Computed values

Formula & Space group & System & Theory & Frequency below which phonons contribute 50% of κ$_{L}$ [1/cm] & Frequency below which phonons contribute 90% of κ$_{L}$ [1/cm] \\
\hline
TiAl2 & I41/amd & at 300 K & DFT (r2SCAN) & 168 & 278 \\